DFT results

crystal	space group	system	functional	remark	result
monoclinic hafnium(IV) oxide	P2_1/c, monoclinic	Nb(Hf)-Zr(Hf) associate	r2SCAN	-	binding energy (positive if they attract) (Nb_Hf(+1) + Zr_Hf(0) → Nb_Hf–Zr_Hf(+1)) 0.01 eV; binding energy (positive if they attract) (Nb_Hf(0) + Zr_Hf(0) → Nb_Hf–Zr_Hf(0)) 0.01 eV; binding energy (positive if they attract) (Nb_Hf(-1) + Zr_Hf(0) → Nb_Hf–Zr_Hf(-1)) 0.03 eV
Ca10Pt7Si3	P63/mcm	(10-10) surface, ending in Ca2Pt3Si over 2 Ca	r2SCAN	-	work function 3.5 eV
C	Fd-3m	Ir on C's site	DD-RSH-CAM	-	transition level above valence band (+1/0) 3.37 eV; transition level below conduction band (+1/0) 2.20 eV
rubidium palladium selenide Rb2Pd3Se4	Fddd, orthorhombic	Ba(Rb) defect, under the most favorable growth conditions for the defect	r2SCAN+rVV10 with HSE06 band edges	further charges may be stable	formation energy with Fermi level at valence band top (charge +1) -0.18 eV